C-covered NiAl(110) surface with Al/Ni termination (atomic C adlayer), 0.94 nm² cell by rev-vdW-DF2 (remark: the surface itself rearranges) -> φ (coverage 6.4 nm⁻²) 4.56 eV, φ (coverage 8.5 nm⁻²) 4.82 eV, mean Bader partial charge summed over each adsorbate, at 8.5 adsorbates per square nanometer -1.73 e
Cu (copper) (Fm-3m), freestanding 1.77-nm-thick (110)-oriented thin film, 14 atomic layers by r2SCAN (remark: this method missed its lab check on elements' work functions) -> workfunction ϕ 4.43 eV
Ru (P63/mmc), free-standing 1.07 nm thick (0001) film, 5 atomic layers by PBEsol on rescaled r2SCAN geometries (remark: this method missed its lab check on elements' work functions) -> workfunction ϕ 5.07 eV
Mo(110) slab, initially bare, with Br surface coverage of 14.3 atoms per square nanometre, 0.84 nm² cell by r2SCAN+rVV10 (remark: a rebuilt layer, which a real surface needn't reach; this method missed its lab check on level shifts) -> electronic work function 5.97 eV, work function shift with respect to the unmodified surface 1.31 eV